Simulation summary

| compound | system | method | remark | result |
|---|---|---|---|---|
| BH3 adsorbed on monolayer MoS2 (freestanding) | adsorbed without dissociation, 0.72/nm² | rev-vdW-DF2//r2SCAN+rVV10 | not checked against measurements | adsorption energy (against half a free B2H6 molecule) 0.24 eV |
| AlMe2Cl adsorbed on AlN(0001), with OH on three in four of the top Al atoms and H2O on the rest | coverage 1.00 per nm², intact | rev-vdW-DF2//r2SCAN+rVV10 | not checked against measurements; the slab has an unscreened polarization field; the surface is metastable, as it has a lower form | adsorption energy (against half a free [AlMe2Cl]2 molecule) -0.94 eV |
| F/Ru(0001) | 1.7 F/nm², most stable site | RPBE on rescaled rev-vdW-DF2 geometries | the same calculation in rev-vdW-DF2 missed its lab check on pure metals | adsorption energy (F taken from gaseous HF minus ½ H2, negative if exothermic) -0.13 eV |
| AlMe3-adsorbed Si(110) slab with one H atom on each top Si atom | adsorbed without dissociation, 0.80/nm² | rev-vdW-DF2//r2SCAN+rVV10 | not checked against measurements | adsorption energy (against half a free Al2Me6 molecule) 0.00 eV |
| AlCl3/Ge(111)-(2×2) adatom/rest-atom reconstruction (bare) | adsorbed without dissociation, 0.60/nm² | ωB97M-V//r2SCAN+rVV10 | the same calculation in r2SCAN+rVV10 missed its lab check | adsorption energy (against half a free Al2Cl6 molecule) -1.10 eV |
| AlCl3 adsorbed on hydroxylated wurtzite ZnO(10-10), with 3.0 terminal OH, 3.0 bridging OH and 3.0 H2O per nm² | coverage 0.75 per nm², intact | ωB97M-V//r2SCAN+rVV10 | not checked against measurements; a bond of the surface opens | adsorption energy (against half a free Al2Cl6 molecule) -2.04 eV |
| AlMe2Cl adsorbed on amorphous HfO2 with 6.7 F per nm² | adsorbed without dissociation, 0.84/nm² | RPBE-D3//r2SCAN+rVV10 | not checked against measurements; one small patch, and a learned potential made the glass; the surface is metastable, as it has a lower form | adsorption energy (against half a free [AlMe2Cl]2 molecule) -1.04 eV |
| adsorbed AlCl3 on a bare α-Al2O3 (1-102) surface | adsorbed without dissociation, 0.82/nm² | HSE06-D3//r2SCAN+rVV10 | not checked against measurements | adsorption energy (against half a free Al2Cl6 molecule) -3.21 eV |